DFT results

Q: What does DFT (r2SCAN) give for an O atom (bonded to 2 In and 2 Ga; 2.69 Å from the defect) at interstitial H (charge -1; as H on metal; nearest metals Ga at 1.5 Å, Ga at 2.5 Å, Ga at 2.7 Å, In at 2.9 Å and In at 3.2 Å) in amorphous 2:3:1 indium-gallium-zinc oxide (remark: not checked against measurements; a learned potential made the glass; usually not the lowest form at this charge; without the cell's charged background, about 0.2 eV higher per unit of positive charge; with the core hole its sign may differ)?
A: The initial-state O 1s binding-energy shift (relative to its element's mean in the defect-free film) is -0.21 eV and the initial-state O 1s binding-energy shift (relative to the same atom without the defect) is -0.29 eV.

Q: What does DFT (r2SCAN) give for an O atom (bonded to 3 In and 1 Zn; 3.32 Å from the defect) at an O vacancy (charge +2; the missing O was bonded to 2 In and 1 Zn; nearest metals In at 2.4 Å, Zn at 2.6 Å, In at 2.8 Å, In at 3.0 Å and In at 3.1 Å) in amorphous In-Zn-O with In:Zn = 2:1 (remark: not checked against measurements; a learned potential made the glass; without the cell's charged background, about 0.2 eV higher per unit of positive charge; with the core hole its sign may differ)?
A: The initial-state O 1s binding-energy shift (relative to its element's mean in the defect-free film) is 0.44 eV and the initial-state O 1s binding-energy shift (relative to the same atom without the defect) is 0.19 eV.

Q: What does DFT (r2SCAN) give for an O atom (bonded to 3 In; 3.95 Å from the defect) at an O vacancy (charge +2; the missing O was bonded to 4 In; nearest metals In at 2.4 Å, In at 2.4 Å, In at 2.4 Å, In at 2.5 Å and In at 3.1 Å) in amorphous In2O3 (remark: not checked against measurements; a learned potential made the glass; without the cell's charged background, about 0.2 eV higher per unit of positive charge; with the core hole its sign may differ)?
A: The initial-state O 1s binding-energy shift (relative to its element's mean in the defect-free film) is 0.41 eV and the initial-state O 1s binding-energy shift (relative to the same atom without the defect) is 0.28 eV.

Q: What does DFT (r2SCAN) give for an O atom (bonded to 3 Ga; 2.78 Å from the defect) at interstitial H (charge +1; as a hydroxyl; nearest metals Ga at 2.3 Å, Ga at 2.4 Å, Ga at 2.7 Å, Ga at 3.0 Å and Ga at 3.0 Å) in amorphous 1:4:1 indium-gallium-zinc oxide (remark: not checked against measurements; a learned potential made the glass; without the cell's charged background, about 0.2 eV higher per unit of positive charge; with the core hole its sign may differ)?
A: The initial-state O 1s binding-energy shift (relative to its element's mean in the defect-free film) is -0.23 eV and the initial-state O 1s binding-energy shift (relative to the same atom without the defect) is -0.07 eV.

Task: estimate the DFT (r2SCAN) result for an O atom (bonded to 1 In and 2 Ga; 3.80 Å from the defect) at interstitial H (charge +1; as a hydroxyl; nearest metals Zn at 2.3 Å, Ga at 2.3 Å, Zn at 2.8 Å, Ga at 2.9 Å and Ga at 3.0 Å) in amorphous 1:3:2 indium-gallium-zinc oxide (remark: not checked against measurements; a learned potential made the glass; includes a lasting rearrangement of the glass; without the cell's charged background, about 0.2 eV higher per unit of positive charge; with the core hole its sign may differ).
Answer: initial-state O 1s binding-energy shift (relative to its element's mean in the defect-free film) 0.67 eV and initial-state O 1s binding-energy shift (relative to the same atom without the defect) 0.15 eV

Task: estimate the DFT (r2SCAN) result for an O atom (bonded to 2 In and 1 Ga; 3.06 Å from the defect) at an O vacancy with one H 3.2 Å away (charge -1; as H on metal; the missing O was bonded to 1 In and 2 Ga; the metals nearest to the vacant site are In at 1.7 Å, Ga at 1.7 Å, Ga at 2.2 Å, Ga at 2.6 Å and Ga at 3.5 Å) in amorphous In-Ga oxide (In:Ga = 1:1) (remark: not checked against measurements; a learned potential made the glass; metals trap two of the electrons, and in HSE06 such forms are almost never as stable as charge +1; includes a lasting rearrangement of the glass; without the cell's charged background, about 0.2 eV higher per unit of positive charge; with the core hole its sign may differ).
Answer: initial-state O 1s binding-energy shift (relative to its element's mean in the defect-free film) -0.45 eV and initial-state O 1s binding-energy shift (relative to the same atom without the defect) 0.10 eV

Task: estimate the DFT (r2SCAN) result for an O atom (bonded to 3 In and 1 Ga; 3.29 Å from the defect) at interstitial H (charge +1; as a hydroxyl; nearest metals In at 2.5 Å, In at 2.6 Å, Ga at 2.9 Å, In at 3.2 Å and In at 3.5 Å) in amorphous InGaZnO₄ with a low mass density of 5.53 g cm⁻³ (remark: not checked against measurements; a learned potential made the glass; without the cell's charged background, about 0.2 eV higher per unit of positive charge; with the core hole its sign may differ).
Answer: initial-state O 1s binding-energy shift (relative to its element's mean in the defect-free film) -0.14 eV and initial-state O 1s binding-energy shift (relative to the same atom without the defect) 0.03 eV

Task: estimate the DFT (r2SCAN) result for an O atom (bonded to 1 In and 2 Ga; 2.68 Å from the defect) at interstitial H (charge -1; as H on metal; nearest metals Ga at 1.5 Å, Zn at 2.3 Å, Ga at 3.1 Å, Ga at 3.2 Å and Ga at 3.2 Å) in amorphous 1:2:1 indium-gallium-zinc oxide (remark: not checked against measurements; a learned potential made the glass; usually not the lowest form at this charge; without the cell's charged background, about 0.2 eV higher per unit of positive charge; with the core hole its sign may differ).
Answer: initial-state O 1s binding-energy shift (relative to its element's mean in the defect-free film) -0.07 eV and initial-state O 1s binding-energy shift (relative to the same atom without the defect) 0.29 eV

Task: estimate the DFT (r2SCAN) result for an O atom (bonded to 3 In and 1 Zn; 3.04 Å from the defect) at interstitial H (charge -1; as a hydroxyl; nearest metals Zn at 2.3 Å, In at 2.5 Å, Zn at 2.5 Å, In at 2.7 Å and In at 3.0 Å) in amorphous 3:1:1 indium-gallium-zinc oxide (remark: not checked against measurements; a learned potential made the glass; metals trap two of the electrons, and in HSE06 such forms are almost never as stable as charge +1; without the cell's charged background, about 0.2 eV higher per unit of positive charge; with the core hole its sign may differ).
Answer: initial-state O 1s binding-energy shift (relative to its element's mean in the defect-free film) 0.23 eV and initial-state O 1s binding-energy shift (relative to the same atom without the defect) 0.01 eV

Q: What does DFT (r2SCAN) give for an O atom (bonded to 3 In and 1 Zn; 3.65 Å from the defect) at an O vacancy (charge +2; the missing O was bonded to 3 In and 1 Zn; nearest metals Zn at 2.1 Å, In at 2.4 Å, In at 2.5 Å, In at 2.6 Å and In at 3.1 Å) in amorphous In-Zn-O with In:Zn = 5:1 (remark: not checked against measurements; a learned potential made the glass; without the cell's charged background, about 0.2 eV higher per unit of positive charge; with the core hole its sign may differ)?
A: The initial-state O 1s binding-energy shift (relative to its element's mean in the defect-free film) is -0.27 eV and the initial-state O 1s binding-energy shift (relative to the same atom without the defect) is 0.07 eV.

Q: What does DFT (r2SCAN) give for an O atom (bonded to 3 In and 1 Zn; 3.16 Å from the defect) at interstitial H (charge -1; as H on metal; nearest metals In at 1.8 Å, Zn at 2.1 Å, Ga at 2.7 Å, Zn at 3.1 Å and Ga at 3.5 Å) in amorphous 3:2:1 indium-gallium-zinc oxide (remark: not checked against measurements; a learned potential made the glass; usually not the lowest form at this charge; without the cell's charged background, about 0.2 eV higher per unit of positive charge; with the core hole its sign may differ)?
A: The initial-state O 1s binding-energy shift (relative to its element's mean in the defect-free film) is -0.33 eV and the initial-state O 1s binding-energy shift (relative to the same atom without the defect) is -0.08 eV.

Q: What does DFT (r2SCAN) give for an O atom (bonded to 2 In and 2 Zn; 3.52 Å from the defect) at an O vacancy holding two H (charge 0; as two H on metals; the missing O was bonded to 3 In and 1 Zn; nearest metals Zn at 1.9 Å, In at 2.1 Å, In at 2.2 Å, In at 2.8 Å and In at 3.0 Å) in amorphous In-Zn-O with In:Zn = 1:1 (remark: not checked against measurements; a learned potential made the glass; with the core hole its sign may differ)?
A: The initial-state O 1s binding-energy shift (relative to its element's mean in the defect-free film) is -0.15 eV and the initial-state O 1s binding-energy shift (relative to the same atom without the defect) is 0.14 eV.